Calculated properties

Al$_2$NP (P3m1, #156); r2SCAN; formation energy from the elements -0.8 eV per atom
zinc oxide (P6$_3$mc, #186); MACE-MPA-0+D3(BJ) (machine-learned potential); average volume per atom 12 Å^3/atom
scandium tantalate (Cmmm, #65); PBEsol; transverse sound velocity v$_t$ of the polycrystalline aggregate 3.748 km s⁻¹; Θ$_D$ (elastic) 546.7 K
Ag3Bi2SbS6 (P-3m1); r2SCAN; lattice parameter a 3.999 Å; lattice parameter c 18.94 Å; mass density 6.685 g/cc; mean nearest-neighbour distance 2.785 Å